Simulation summary

## formation of cyclo[CCCHCHCHCH]* and O* from cyclo[C(O)CCHCHCHCH]* on the Ir(100) facet
harmonic transition-state theory on optB88-vdW//rev-vdW-DF2 results
remark: the same calculation in rev-vdW-DF2 missed its lab check on barriers
lg(k_fwd/s⁻¹) at 200 °C: 1.9
lg(k_fwd/s⁻¹) at 300 °C: 4.1
lg(k_fwd/s⁻¹) at 400 °C: 5.6
common logarithm of the rate constant of the back reaction in s⁻¹ per site, at 300 °C and unit coverages: -1.3

## inverse spinel Zn₂SnO₄ [#91], titanium on the zinc site (TiZn), Wyckoff 4a site with 6 O neighbours, mean distance 2.13 Å, chemical potentials set to the elemental phases
r2SCAN with HSE06 band edges results
remark: not checked against measurements
energy of defect formation with the Fermi level at the gap centre: -5.68 eV
thermodynamically stable charge state at E_F = E_VBM + E_g/2: 2 e

## HfSiO4 [I41/amd], F on O's site next to interstitial H, charge +1, spin 1/2, about C1 symmetry, nucleus: O with 1 Si at 1.64 Å, 1 H at 1.82 Å and 2 Hf at 2.14 to 2.29 Å, 1.82 Å from the atom with the most spin
r2SCAN on HSE06 geometries results
remark: this charge is never the stable one; in a test radical the isotropic part was over 25% off the all-electron value
¹⁷O isotropic hyperfine coupling constant: -63.4 MHz
axial component of the ¹⁷O hyperfine tensor, (A∥ − A_iso)/2: -21.6 MHz

## amorphous Zr2Al2O7, one Kr atom, at one cell's bottleneck, centred 0.98 Å from the nearest atom of the undisturbed glass, closest contact Kr to O 2.47 Å, at the transition state
r2SCAN+rVV10 results
remark: a learned potential made the glass; bonds of the glass change; what the saddle joins is unconfirmed; the barrier is only a lower bound for its path; a lower path may be missing
highest harmonic frequency of the guest (host atoms fixed): 220 cm^-1
2nd highest guest harmonic frequency in the frozen-host approximation: 220 cm^-1

## amorphous GeSe₂ network, one H2O molecule, at the transition state in the bottleneck of one simulation cell, centered 1.84 Å from the nearest atom of the unperturbed glass, shortest contact H···Se 2.30 Å
r2SCAN+rVV10 results
remark: a learned potential made the glass; a lower path may be missing
q_Bader(molecule): -0.08 e
greatest distance between bonded atoms of the molecule: 0.974 Å
max. atomic displ. (host atoms): 1.39 Å
glass strain energy: 0.39 eV

## adsorbate-free Pt (111) facet, N atom (in C5H16NSi2; bonded to H and 2 Si, and to Pt of the surface) of reacted SiMe3(NHSiMe3) (split into C5H16NSi2 (on Pt) and CH3 (on Pt)), 0.94 nm⁻² coverage
r2SCAN ΔSCF on r2SCAN+rVV10 geometries results
remark: not checked against measurements; other products may be lower
core-level N 1s binding-energy shift (relative to N bonded to H and 2 Si in gaseous SiMe3(NHSiMe3), after adding the adsorbate-free surface's work function): 0.52 eV
initial-state part of the N 1s shift (relative to N bonded to H and 2 Si in gaseous SiMe3(NHSiMe3), after adding the adsorbate-free surface's work function): 3.34 eV
final-state (screening) part of the N 1s shift (relative to N bonded to H and 2 Si in gaseous SiMe3(NHSiMe3), after adding the adsorbate-free surface's work function): -2.82 eV

## LiF [Fm-3m], in tension along [111], other stresses relaxed
RPBE results
true stress in tension at 1% strain: 1.28 GPa
true stress in tension at 2.5% strain: 3.18 GPa
true stress in tension at 5% strain: 6.26 GPa
true stress in tension at 7.5% strain: 9.21 GPa
true stress in tension at 10% strain: 12.0 GPa
true stress in tension at 12.5% strain: 14.6 GPa

## bare Al(111), reaction OMe* → O* + CH3* (ligand's decomposition on a metal; following MeOH → OMe* + H), 1.10 nm² cell
RPBE//r2SCAN+rVV10 results
remark: not checked against measurements
ΔE_rxn: -1.78 eV

## amorphous InGaZnO₄ quenched at 3 K/ps, In atom (with a share of the trapped electrons; neighbours O at 2.07, 2.12 and 2.13 Å; nearest metal In at 2.86 Å; 1.89 Å from the defect) at an O vacancy (charge 0; the missing O was bonded to 2 In and 2 Zn; nearest metals In at 1.9 Å, In at 1.9 Å, Zn at 2.2 Å, Zn at 2.3 Å and Ga at 3.4 Å)
r2SCAN ΔSCF results
remark: not checked against measurements; a learned potential made the glass
In 3d XPS binding energy shift vs. the mean over In atoms in the defect-free film: -0.05 eV

## baddeleyite (ZrO₂), strontium–chlorine complex (SrZr–ClO), charge -2, spin 1/2, on the O site with 3 Zr at a mean 2.09 Å, about C1 symmetry, nucleus: Zr with 7 O at 2.05 to 2.27 Å, 5.57 Å from the atom with the most spin
HSE results
remark: hardly checked against measurements for such a metal; the orbital term is left out, and may be large; the isotropic part lacks core polarization
axial hyperfine parameter b of ⁹¹Zr (defined by A∥ = a + 2b): 0.30 MHz

## In-Ga-Zn oxide (amorphous, 3:2:1 metal atomic ratio), O atom (bonded to 1 In, 1 Ga and 1 Zn at 1.84 to 2.05 Å), defect-free, melt-quenched sample 5
r²SCAN results
remark: such values missed their lab check; a learned potential made the glass
¹⁷O QCC (C_Q): 5.43 MHz
η (EFG): 0.69

## added oxygen atom in amorphous W₃₉Si₂₃N₃₈, in one cell, at the highest saddle of the easiest endless path, with nearby atoms Si 1.70, Si 1.76, Si 1.83, W 2.42 Å away
r²SCAN results
remark: a learned potential made the glass
imaginary wavenumber of O with the host held fixed, lowest of its three modes: 61 cm^-1
ν_2 of O (fixed host, ν_1 ≤ ν_2 ≤ ν_3): 456 cm^-1
vibrational frequency ν_max of O (highest of 3 modes, fixed host): 716 cm^-1

## transfer of one hydrogen atom from AlH(CH₃)₂* to the surface, leaving Al(CH₃)₂*, on NiAl(110) (Al/Ni-terminated, 3.2 preadsorbed CH₂CHCH₂/nm²), in-plane cell area 0.94 nm²
rev-vdW-DF2 results
remark: this method puts whole depositions too far uphill; the layer rearranges into a lower form than its reference
reaction energy E_rxn, non-interacting separate adsorbates: -0.04 eV

## Si₀.₅Ge₀.₅(100)-(2×1):H with one H per dimer atom, Ga atom (in C2H6Ga; bonded to 2 C, and to Si of the surface) of the adsorbed product of the step Si-H* + GaMe3 → Si-GaMe2* + CH4, 0.82 nm⁻² coverage
r2SCAN+rVV10 results
remark: one random arrangement of the alloy; the product may have lower forms
bonded Ga–C distance: 1.96 Å
adsorbate–surface Ga–Si bond length: 2.40 Å
vertical distance above the highest heavy atom of the adsorbate-free surface: 2.2 Å

## rock salt GaN with Zn on 12.5% of the cation sites and W on 4.17% of the cation sites, stress-free, one quasi-random Ga40Zn6W2N48 cell
r2SCAN+rVV10 results
mean Bader charge on Ga atoms: 1.75 e
mean Bader charge on Zn atoms: 1.22 e
mean Bader charge on W atoms: 2.61 e
mean Bader charge on N atoms: -1.72 e

## c-In₂O₃, beryllium on the indium site (BeIn), charge +1, spin 1, on the In site with 6 O at a mean 2.19 Å, about C1 symmetry, nucleus: In with 6 O at 2.14 to 2.32 Å, 2.24 Å from the atom with the most spin
HSE results
remark: a lower, rearranged state exists; the isotropic part lacks core polarization
smallest-magnitude principal component of the indium-115 hyperfine interaction: -36.3 MHz
intermediate-magnitude principal value of the ¹¹⁵In hyperfine tensor: -37.2 MHz
largest-magnitude principal value of the ¹¹⁵In hyperfine tensor: -39.8 MHz